A Co interstitial defect (Co_i) in α-alumina (in its lowest form at each charge) was studied in r2SCAN (remark: not checked against measurements), where its charge-state +2 relaxation volume, Fermi level pinned to the valence band edge equals 12.4 Å3 and its relaxation volume in charge state +2 with the Fermi level at the conduction band minimum equals 28.3 Å3. A K-for-Si substitution (K_Si) in α-silicon nitride (on the 6c site with 4 N neighbours at a mean 1.74 Å) was studied in r2SCAN with HSE06 band edges (remark: the host's gap may be too narrow), where its acceptor ionization energy (0/−) equals 1.38 eV, its (0/−) acceptor level below the conduction band equals 4.75 eV, its (−/2−) double acceptor level above the valence band equals 3.14 eV and its (−/2−) double acceptor level below the conduction band equals 2.99 eV. Within binary-encounter-Bethe (BEB) theory on Hartree-Fock orbitals with an ωB97M-V threshold, gaseous TaCl4(OMe) (name: tetrachloro(methoxo)tantalum) (remark: not checked against measurements; Hartree-Fock's electronic state may differ from DFT's) is found to have a total electron-impact ionization cross section at the peak of 19.3 Å² and an electron energy at the peak of the ionisation cross section of 76 eV. the gas-phase reaction Ni(EtCp)2 + NH3 → Ni(EtCp)(NH2) + EtCpH was studied in PBE0-D3(BJ) (remark: not checked against measurements), where its ΔH(298 K) of reaction equals 119.4 kJ/mol and its molar reaction entropy Δ_rS_m at 298 K and 1 bar equals 52 J/(mol K). Within HSE06, interstitial O in amorphous In-Ga-Zn oxide (In:Ga:Zn = 3:1:1) (at a site where it rests at charge 0 as a peroxide ion, with O bonded to In at 2.23 Å, In at 2.26 Å, and O bonded to In at 2.08 Å, Ga at 2.14 Å, Fermi level at the conduction band minimum, against ½O2) (remark: a learned potential made the glass; not checked against measurements, and a related check on crystals missed; one site in one model) is found to have a defect formation energy, q = 0 of 0.52 eV and a defect formation energy, q = -2 of 0.09 eV. Within HSE06 band edges on the r2SCAN+rVV10 line-up, a shorted capacitor of wurtzite Al0.67Sc0.33N (0001) between Pt(111) electrodes (8 cation planes thick, ordered alloy with zigzag chains of the rarer cation, fcc Pt strained to fit the film, abrupt single-domain model, with 1/3 N removed and 1/3 O added for each outermost cation at its top interface, polarized toward the top interface) (remark: this method missed its lab check) is found to have a conduction-band offset from the electrode Fermi level (P away from the interface) of 2.14 eV, an electron Schottky barrier height with polarization pointing toward the interface of 1.81 eV, a Φ_p (P pointing away from the interface) of 2.00 eV and a Φ_p (P pointing toward the interface) of 2.33 eV. Within r2SCAN, slip by 1/3[-1100] on (0001) in SiC (P63mc) (4H polytype, in the glide set, with 2×10²⁰ free electrons per cm³) is found to have a slip vector magnitude of 1.777 Å. Within harmonic transition-state theory on RPBE//rev-vdW-DF2, the reaction Mo(EtCp)2* + O* → Mo(cyclo[C(CH2CH2)CHCHCHCH])(EtCp)* + OH* on Mo(110) is found to have a log₁₀(k_1/s⁻¹), forward step, per site with θ = 1 for each adsorbed reactant, T = 200 °C of -4.2, a log₁₀(k_1/s⁻¹), forward step, per site with θ = 1 for each adsorbed reactant, T = 300 °C of -1.3, a log₁₀(k_1/s⁻¹), forward step, per site with θ = 1 for each adsorbed reactant, T = 400 °C of 0.7 and a common logarithm of the rate constant of the back reaction in s⁻¹ per site, at 300 °C and unit coverages of 9.4. Within r2SCAN + Landauer transport, the hcp Ru (20-21)[1-210] symmetrical tilt grain boundary containing C (interstitial, 1.39 solute atoms per nm²) (remark: this method missed its lab check on pure metals' clean boundaries; may not be converged) is found to have a Δγ_GB (specific resistance change from the clean GB) of -0.034 fΩ m², a Sharvin-corrected specific resistance of 0.432 fΩ m², a R̄ of 39.4 % and a ballistic Landauer conductance per unit area of 0.9108 ×10¹⁵ S/m². Within r2SCAN+rVV10, the reaction Ru(dmbd)(CO)3 → Ru(dmbd)(CO)2* + CO* (dissociative adsorption; dmbd = 2,3-dimethylbutadiene) on TiN(100) clean surface (1.16 nm² cell) (remark: not checked against measurements; a further reaction gives a lower product) is found to have a ΔE_rxn from the separated reactants to the product of -1.27 eV. Within ωB97M-V//ωB97X-D3(BJ), gaseous Co(CO)4 (name: tetracarbonylcobalt) (remark: a ground state's spin is unsure) is found to have an energy change on structural relaxation of the cation after vertical ionization of -0.85 eV. AlMe2Cl adsorbed on Si0.5Ge0.5(100)-(2×1), with one H on each dimer atom (coverage 0.82 per nm², intact) was studied in r2SCAN+rVV10 (remark: not checked against measurements; one random arrangement of the alloy), where its energy of adsorption from one-half of an isolated [(CH3)2AlCl]2 molecule equals 0.07 eV. the intermediate in the aqueous cleavage of the Si-O bond of SiH2(OH)-OSiH3 (a cluster model of hydrogen silsesquioxane) by water (3 further explicit waters, in pure water, associative path; at this point: adduct) was studied in B3LYP-D4/C-PCM, where its internuclear distance of the scissile Si–O bond to the leaving group equals 1.842 Å. Within ωB97M-V/C-PCM//B3LYP-D4, the aqueous cleavage of the Si-O bond of Si(OH)2-O in the ring Si(OH)2O(SiH2O)3 (a cluster model of SiO2) by HF (3 further explicit waters, etchant at 1 mol/L, associative path) (remark: this method missed its lab check; the change with temperature is unreliable) is found to have a log10(k_Eyring/s⁻¹) per bond at 80 °C with 1 mol/L etchant of 1.7. A Be-for-Al substitution (Be_Al) in aluminum arsenide (charge -1, no free-carrier scattering, 1e20 defects/cm³) was studied in r2SCAN + T-matrix and Boltzmann transport (remark: this method missed its lab check on dopants that give free carriers; the defect's scattering is probably a little low), where its κ_L at 200 K equals 117 W/(m K), its κ_L at 400 K equals 56.4 W/(m K) and its κ_L at 600 K equals 35.6 W/(m K). Within PBE0-D3(BJ)//ωB97X-D3(BJ), the gas-phase dissociative ionization e⁻ + TaMeCl → TaMe + Cl⁺ + 2 e⁻ (remark: not checked against measurements; a ground state's spin is unsure) is found to have a thermochemical threshold at 0 K of 17.97 eV. Within r2SCAN-D4//ωB97X-D3(BJ), the MoOBr3⁺ + Br + 2e⁻ channel in electron ionization of gaseous MoOBr4 (remark: not checked against measurements) is found to have a thermochemical threshold at 0 K of 9.76 eV. Within rev-vdW-DF2, the reaction RhCp(CO)2(g) + 2 Al(CH3)3(g) → RhAl(s) + AlCp(g) + 2/3 CH2CHCCH(g) + 2 CO(g) + H2(g) + 10/3 CH4(g) (remark: this method missed its lab check, putting depositions too far uphill) is found to have an E_elec(products) − E_elec(reactants) of 0.51 eV, a Δ_rG at 200 °C, p_i = 1 bar for every gas of -2.33 eV, a Δ_rG at 300 °C, p_i = 1 bar for every gas of -2.86 eV and a Δ_rG at 400 °C, p_i = 1 bar for every gas of -3.38 eV. The reaction Zr* + 4 F* + 4 Al(CH3)3(g) → Zr(CH3)4(g) + 4 AlF(CH3)2(g) at the added Zr atom (originally bonded to 6 F) on β-ZrF4(100) + 1 ZrF4 unit (1.54 nm² cell) was studied in rev-vdW-DF2//r2SCAN+rVV10 (remark: r2SCAN+rVV10 missed its lab check on which materials etch), where its overall reaction energy per removed atom equals 2.75 eV. Within r2SCAN, a Re-for-Ti substitution (Re_Ti) in anatase titanium dioxide (I41/amd) is found to have a Q_Bader(Re), q = +3 of 3.16 e, a Q_Bader(Re), q = +2 of 2.91 e, a Q_Bader(Re), q = +1 of 2.68 e and a Q_Bader(Re), q = 0 of 2.40 e. Within ωB97M-V//ωB97X-D3(BJ), the dipolar dissociation (DD) channel e⁻ + MnBr(CO)4 → Br⁻ + [Mn(CO)4]⁺ + e⁻ (gas phase) (remark: not checked against measurements; far from the other functionals; a ground state's spin is unsure) is found to have a thermochemical threshold at 0 K of 6.68 eV. Within r2SCAN+rVV10, an unsupported 6-cation-layer ZrO2 (001) slab cleaved from the antipolar Pbca phase (indexed on a 10.1 × 5.3 × 5.1 Å cell, bare) (remark: this method missed its lab check) is found to have a deviation of the cation interplanar spacing d_1,2 from its bulk value (planes indexed from the surface, averaged over the two film surfaces) of -1.6 %, a deviation of the cation interplanar spacing d_2,3 from its bulk value (planes indexed from the surface, averaged over the two film surfaces) of 0.0 % and a deviation of the cation interplanar spacing d_3,4 from its bulk value (planes indexed from the surface, averaged over the two film surfaces) of -0.1 %. Ti2GaN (P63/mmc) (r2SCAN structure) was studied in PBEsol + Boltzmann transport with a constant mean free path (remark: not checked against measurements), where its transverse orbital magnetoresistance ratio averaged over three axes for field times mean free path of 100 T nm equals 1.7 %, its transverse orbital magnetoresistance ratio averaged over three axes for field times mean free path of 1000 T nm equals 40 %, its orbital Δρ_∥/ρ_0 averaged over three axes at Bℓ = 100 T·nm equals 0.60 % and its orbital Δρ_∥/ρ_0 averaged over three axes at Bℓ = 1000 T·nm equals 10 %. Within r2SCAN+rVV10, trimethylaluminium adsorbed on a full inhibitor layer of butanethiol (bound by BuSH → C4H9* + S* + ½ H2; 2.7 per nm²) on bare (110) face of tungsten (1.48 nm² cell) (remark: not checked against measurements) is found to have a molecular adsorption energy (negative if bound) of -0.97 eV. A Zn-for-Ga substitution (Zn_Ga) in gallium phosphide (charge -1) was studied in r2SCAN, where its Zn displacement from the ideal lattice site equals 0.00 Å. gaseous Pt(MeCp)Me3 was studied in PBE0-D3(BJ), where its permanent dipole moment equals 1.99 D, its energy of the highest-lying occupied molecular orbital equals -6.24 eV, its calculated energy difference between the LUMO and the HOMO equals 6.01 eV, its ZPVE equals 584.1 kJ/mol, its S° at T = 298 K equals 484 J/(mol K) and its harmonic frequency of the mode with the highest IR intensity equals 3040 cm^-1. Within PBE0-D3(BJ)//ωB97X-D3(BJ), the gas-phase dissociative ionization e⁻ + SiMe3(CH2tBu) → SiMe3 + CH2tBu⁺ (rearranged) + 2 e⁻ (remark: not checked against measurements) is found to have a thermochemical threshold at 0 K of 10.00 eV. Within CCSD(T)//ωB97X-D3(BJ), the dissociation of CFClI into CClI and F in the gas phase (remark: not checked against measurements) is found to have an energy required to break the bond at T = 0 K of 4.16 eV. amorphous indium gallium zinc oxide (In:Ga:Zn = 4:2:3 in atomic ratio) with interstitial hydrogen (charge -1, with H bonded to Zn at 1.67 Å, In at 1.97 Å, and 2.48 Å from the nearest O) was studied in r2SCAN (remark: a learned potential made the glass; this method's wavenumbers just missed their lab check), where its maximum harmonic vibrational wavenumber of H equals 1375 cm^-1 and its Bader atomic charge of H equals -0.42 e. Within HSE06, interstitial H near the interface of Al2O3 on As-terminated In0.5Ga0.5As(001) (0.3 Å into the amorphous Al2O3 from interface 2, the lower As-terminated (001) face of In0.5Ga0.5As against Al2O3, bonded to 1 O at charge +1, bonded to 2 Al at charge -1) (remark: one site in one model; a metastable level; includes a wider rearrangement of the stack; the H stays a proton, with its electrons on the stack's own atoms; its depth differs with its charge; this method missed its lab check; includes rebonding) is found to have an offset ΔQ of the potential energy minima in the configuration coordinate diagram, 0/-1 of 14.6 amu^½ Å. TS2 for Sc–O cleavage in ScF2(H2O)-OSc(OH)2(H2O) (Sc2O3 cluster model) by F⁻ in water (3 further explicit waters, etchant at 1 mol/L, a path on which the metal first binds the new group; at this point: Sc-O breaks) was studied in ωB97M-V/SMD//B3LYP-D4, where its Wiberg bond index of the Sc–O bond to the leaving group equals 0.06, its IAO atomic charge at the Sc centre equals 1.45 e and its leaving-oxygen IAO charge equals -0.94 e. Within r2SCAN+rVV10, a C atom (in C7H19HfN2O; bonded to 3 H and N; 3.9 Å above the adsorbate-free surface's top heavy atom) of the adsorbed product of the step O-Hf(NEtMe)3* + MeOH → O-Hf(NEtMe)2(OMe)* + HNEtMe (earlier: Hf(NEtMe)4 binds at O-H and loses NEtMe as HNEtMe) on (101) face of alpha-cristobalite SiO2 carrying 4.9 hydroxyls per square nanometre as single silanols (coverage 0.61 per nm²) (remark: the product may have lower forms) is found to have a min. C-H bond distance of 1.09 Å, a largest bonded C–H distance of 1.10 Å and a length of the C–N bond of 1.45 Å.